O transfer from adsorbed HCHO to the surface, leaving adsorbed CH2, on Rh(111) already bearing 1.9 MeCp ligands per square nanometer, periodic surface cell of 1.57 square nanometres / optB88-vdW//rev-vdW-DF2 (remark: the same calculation in rev-vdW-DF2 missed its lab check on clean surfaces' barriers; the clean surface's cell may differ in width) / energy of the transition state less that on the clean surface, both relative to the gas: -0.05 eV
amorphous Y2Si2O7 network, one Kr atom, at one cell's bottleneck, in a ring of 2 Y, 3 Si and 5 O atoms, centred 1.69 Å from the nearest atom of the undisturbed glass, closest contact Kr to O 2.53 Å / r2SCAN on r2SCAN+rVV10 geometries (remark: not checked against measurements; a learned potential made the glass; bonds of the glass change) / barrier to permeation (highest point of the easiest path through the glass, relative to the free gas): 4.15 eV / barrier to diffusion (highest point of the easiest path through the glass, relative to the lowest site): 3.05 eV
adsorbed CH3 on IrAl(110) (mixed Al/Ir termination, Al precoverage 9.8 nm⁻²), periodic surface cell of 1.02 square nanometres / r2SCAN+rVV10//rev-vdW-DF2 (remark: the same calculation in rev-vdW-DF2 missed its lab check on clean surfaces; the search may have missed a lower arrangement of the layer) / adsorption energy (negative if bound): -2.84 eV / change in adsorption energy from the clean surface (positive if weaker): -0.91 eV
zinc orthostannate (P4_122), W_i center / r2SCAN with HSE06 band edges (remark: a lower state may be missing; the guest may have taken a host atom's site; spin-orbit coupling matters here, and is left out; less sure for a partly filled d or f shell; an unsure finite-size correction; the host's gap may be too narrow) / transition level above valence band (+6/+5): 0.85 eV / transition level below conduction band (+6/+5): 2.42 eV
the product complex of the gas-phase protolysis SiF3NH2 + NH3 → SiF2(NH2)2 + HF, singlet / ωB97X-D3(BJ) / H-F distance (bond that the reaction forms): 0.96 Å / H-F Mayer bond order (bond that the reaction forms): 0.87
disilicon dinitride oxide (Cmc2_1), Bi_Si center / r2SCAN with HSE06 band edges (remark: spin-orbit coupling matters here, and is left out; an unsure finite-size correction; the host's gap may be too narrow; this method missed its lab check) / transition level above valence band (-1/-3): 5.65 eV / transition level below conduction band (-1/-3): 0.96 eV / transition level above valence band (-3/-4): 5.96 eV / transition level below conduction band (-3/-4): 0.66 eV
rutile titanium dioxide (P4_2/mnm), Al_Ti-H_i, charge 0, C1 symmetry, atom: the defect's Al, with 6 O and 1 H as neighbours / r²SCAN (remark: the perfect host has unstable modes in r2SCAN) / on-site force constant (stiffest axis, with all other atoms held): 20.7 eV/Å² / on-site force constant (middle axis, with all other atoms held): 15.0 eV/Å² / on-site force constant (softest axis, with all other atoms held): 12.5 eV/Å²
P-doped amorphous SiO2 (PSG) with eight Si atoms for every P atom (simulation cell Si32P4O74), reaction Si-O + H2S → Si-SH + H-O of one molecule with one Si-O bond, one typical bond, r = 1.62 Å, θ(Si–O–Si) = 148°, nearest neighbors of attacked Si: 4 O, of leaving O: 2 Si / r2SCAN+rVV10 (remark: barely checked against measurements; the glass is a bond-switching model; probably about 0.2 eV too low, to judge by coupled cluster on molecules) / transition-state energy (relative to the free gas and the empty glass): 2.24 eV / activation barrier (from the molecule's lowest state beside the bond): 1.48 eV
heavily Tl-doped Si3Ge (P-4m2) with 6.25% substitution on the Ge sublattice (7.5×10²⁰ cm⁻³), ordered alloy, periodic dopants in charge state q = 0, undoped lattice parameters from r2SCAN, w/o SOC / HSE06 on r2SCAN geometries (remark: this method missed its lab check) / optical effective mass along c (undoped host with as many holes in rigid bands): 0.347 m_e / optical effective mass perpendicular to c (undoped host with as many holes in rigid bands): 0.349 m_e
α-cristobalite SiO2(101) with 4.9 single silanols per nm², reaction Zr-O-H* + TiCl4 → Zr-O-TiCl3* + HCl (next cycle's ligand exchange; following O-H* + ZrCl4 → O-ZrCl3* + HCl and then O-ZrCl3* + H2O → O-ZrCl2(OH)* + HCl and then O-ZrCl2(OH)* + H2O → O-ZrCl(OH)2* + HCl and then O-ZrCl(OH)2* + H2O → O-Zr(OH)3* + HCl; the grafted Zr is bonded to one O and one OH of the surface), 1.63 nm² cell / RPBE//r2SCAN+rVV10 (remark: not checked against measurements) / adsorption energy before reaction (negative if bound): -0.33 eV / reaction energy (from the separated reactants to the separated products, at the best site found): 0.08 eV
reaction Mo((CH3)3CN)2(N(CH3)2)2* → Mo((CH3)3CN)(N(CH3)2)2* + (CH3)3CN* on Si-terminated tetragonal MoSi2(112) precovered with 4.8 Cl per nm², periodic surface cell of 1.65 square nanometres / harmonic transition-state theory on RPBE//rev-vdW-DF2 (remark: the surface itself rearranges; the layer rearranges into a higher form than its reference, and a lower one may exist; only an estimate, as no saddle converged; may be too fast, as any rise to the separated fragments isn't counted) / log10 of the reaction probability per collision from the gas (300 °C, if the layer doesn't block it): -67.0
the reaction Ni(acac)2(g) + 1/2 (CH3)3CNH2(g) → Ni(s) + 2 Hacac(g) + 3/4 C2H4(g) + 1/2 HCN(g), Hacac: acetylacetone (enol), acac: acetylacetonate / r2SCAN+rVV10//rev-vdW-DF2 (remark: this method missed its lab check, putting depositions too far uphill) / electronic reaction energy: 1.92 eV / reaction free energy with each gas at 1 bar (200 °C): 0.26 eV / reaction free energy with each gas at 1 bar (300 °C): -0.04 eV / reaction free energy with each gas at 1 bar (400 °C): -0.34 eV